## hydroxylated monoclinic HfO2(-111), with 2.3 terminal OH and 2.3 bridging OH per nm², band of the O-H stretch of OH bonded to Hf (one mode per cell) at the reacting site before the step O-H* + MoOCl4 → O-MoOCl3* + HCl, 1.3 nm² cell
r2SCAN+rVV10 results
remark: not checked against measurements; other bonds also changed, which the equation doesn't show
IR intensity per cell from the dynamic dipole normal to the surface: 13 km/mol

## gas-phase reaction CH2CCHNCH2 → CH2NCHCCH + H
a collision-limit estimate on ωB97M(2)//PBE0-D3(BJ) with Lindemann falloff results
remark: not checked against measurements
decadic logarithm of the maximum rate coefficient in s⁻¹ at 300 °C in 100 Pa of N2: -15.1